When Cu3TaTeSe3 (R3m) is calculated with GGA-PBEsol, the compression modulus is 39 GPa. When the (11-20) surface of LaTiAl4 (P6/mmm) (8.9 Å film) is calculated with GGA-PBE (remark: doubtful: it includes the strain energy of another functional's geometry), the γ_surf is 1.1 J/m^2.